When Rb4Li4Te3Se (I4mm) is calculated with HSE06, the density is 3.701 g/cm³, the avg. NN distance r_NN is 3.025 Å, the lattice parameter along the a axis is 6.888 Å, the c lattice constant is 15.72 Å, the average distance d_avg from Te to the 4 nearest atoms is 2.884 Å and the average distance d_avg from Se to the 4 nearest atoms is 2.673 Å. When Al3GaC2O2 (Fmm2) (+1.6% uniaxial strain along [010]) is calculated with SCAN+rVV10, the strain energy is 2.070 meV per atom and the uniaxial stress σ (positive in tension) is 3.686 GPa. We ran PBEsol on potassium aluminum tin oxide (KAlSnO4) (I-4) (remark: without LO-TO splitting) and found that its top zone-centre optical mode is 812 cm⁻¹. When barium calcium arsenide (BaCaAs2) (P-6m2) is calculated with SG4, the mean atomic volume is 30.3 Å^3/atom. When strontium silver oxide (SrAgO2) (Cmmm) is calculated with MACE-MPA-0 (machine-learned potential), the mean atomic volume is 16.0 Å^3/atom. We ran PBEsol on Ru5Cu3 intermetallic (P-6m2) (on the lattice of Ru5Pt3) and found that its near-Fermi-level density of states (DOS, window half-width ≈ 0.2 eV) is 0.783 states/eV per atom. We ran LDA on nickel silver antimonide (Ni2AgSb) (Fm-3m) and found that its near-Fermi-level density of states (DOS, window half-width ≈ 0.2 eV) is 0.519 states/eV per atom and its mean Fermi velocity ⟨v_F⟩ is 6.127 10⁵ m/s. We ran PBEsol on TaZn intermetallic (P4/mmm) and found that its bulk resistivity × MFP, basal plane is 8.081 10⁻¹⁶ Ω m², its out-of-plane (c-axis) ρλ product is 21.89 10⁻¹⁶ Ω m², its Poisson's ratio (Hill) is 0.302, its longitudinal acoustic velocity (polycrystalline average) is 4.588 km/s, its transverse elastic wave velocity in the polycrystal is 2.443 km/s and its θ_D^el is 326.1 K. When barium manganese lead germanide (BaMn2PbGe) (Cmcm) is calculated with PBEsol (remark: not the ground state), the bulk modulus is 44 GPa. When LiTiPdAl intermetallic (F-43m) is calculated with MS2 (remark: doubtful: the cell isn't fully relaxed), the mean atomic volume is 14.3 Å^3/atom. We ran HSE06 on SrSn5 intermetallic (P6/mmm) (remark: doubtful) and found that its near-Fermi-level density of states (DOS, window half-width ≈ 0.2 eV) is 0.368 states/eV per atom. When Ti6InSn2 intermetallic (P-62m) is calculated with HSE06, the formation energy per atom is -0.18 eV/atom. When CdInAlSe3Te (P1) (+3.6% uniaxial strain along [100], other dimensions held) is calculated with HSE06, the calculated direct band gap is 2.116 eV. When cadmium zinc telluride (Cd3ZnTe4) (Amm2) (+3% uniaxial strain along [100]) is calculated with r2SCAN (remark: without LO-TO splitting), the top zone-centre optical mode is 162 cm⁻¹. We ran r2SCAN+rVV10 on hafnium titanium germanide (HfTiGe) (Ima2) and found that its near-Fermi-level density of states (DOS, window half-width ≈ 0.4 eV) is 0.481 states/eV per atom and its energy of mixing ΔE_mix (reference states: Hf2Ge and Ti2Ge, both in space group I4/mcm) is 27.43 meV per atom. We ran BEEF-vdW on BaPdH2 (R-3m) and found that its effective mass of electrons is 0.33 m_0. We ran PBEsol on praseodymium copper nickel boride (Pr2CuNi3B4) (C222) and found that its near-Fermi-level density of states (DOS, window half-width ≈ 0.2 eV) is 1.872 states/eV per atom, its electron spin polarization in an energy window around E_F is 63.63 % and its maximum site-projected spin moment is 1.875 Bohr magnetons. We ran LDA on beta-stannous telluride (-2.25% uniaxial strain along [001], other dimensions held) and found that its strain energy is 7.970 meV per atom and its uniaxial stress σ (positive in tension) is -3.834 GPa. We ran LDA on half-Heusler TaRuSb and found that its mean atomic volume is 18.7 Å^3/atom. We ran HISS on rhenium aluminum germanide (Re6AlGe) (Pm-3) and found that its near-Fermi-level density of states (DOS, window half-width ≈ 0.2 eV) is 0.603 states/eV per atom, its polycrystalline shear modulus in the Voigt-Reuss-Hill approximation is 119.2 GPa, its VRH Young's modulus is 320.7 GPa, its c11 is 615.6 GPa, its c12 is 209.2 GPa and its c44 is 82.18 GPa. We ran WC on L12 ZrPt3 (Pm-3m) and found that its lowest zone-center optical phonon frequency (negative if imaginary) is 114.8 cm⁻¹. We ran r2SCAN+rVV10 on Pt7Al intermetallic (Fm-3m) (remark: doubtful) and found that its near-Fermi-level density of states (DOS, window half-width ≈ 0.2 eV) is 1.041 states/eV per atom. We ran mBJ on SnGeS4 (I-4) (+4.5% biaxial strain in the (100) plane) and found that its calculated direct band gap is 3.158 eV. When rhombohedral BiAlO3 (R3c) is calculated with r2SCAN, the mean atomic volume is 11.1 Å^3/atom.